PBEsol ΔSCF on r2SCAN geometries gives an O(N)-C(N) pair in boron nitride (F4̄3m) (charge 0, atom: B with 1 C at 1.52 Å, 2 N at 1.54 Å and 1 O at 1.74 Å, 1.5 Å from the defect) (remark: such values missed their lab check, which had only other elements) a B 1s binding energy shift with respect to the pristine bulk of -0.41 eV.